Calculated properties

When tetragonal Pd5GeSb (P4/mmm, No. 123) is calculated with r²SCAN, the plasma energy ħω_p is 4.25 eV, the √⟨v_F²⟩ is 5.41 ×10⁵ m/s, the figure of merit ρ0λ is 15.6 ×10⁻¹⁶ Ω m², the plasma frequency along the direction where it is lowest is 4.11 eV, the ωp,max is 4.32 eV and the ρλ product along the best axis is 14.9 ×10⁻¹⁶ Ω m².